| compound | space group | case | theory | calculated band gap [eV] |
|---|---|---|---|---|
| SnC | P2_1/m | at a pressure of 2.5 GPa | TM | 0.00 |
| Ag5F4Br | I4/m | - | HSE06 | 1.37 |